Computed values

1. PbCaZr2O6 (P4/mmm): PBE calculated density 6.103 g/cc, average nearest-neighbor distance 2.236 Å, a 4.149 Å, lattice parameter c 8.309 Å, avg. NN distance at the Pb site (12 neighbors) 2.979 Å
2. tungsten carbide (WC2) (P6_3/mmc): PBEsol calculated density 12.48 g/cc, average nearest-neighbor distance 1.819 Å, a 2.734 Å, lattice parameter c 17.10 Å, avg. NN distance at the C site (3 neighbors) 1.681 Å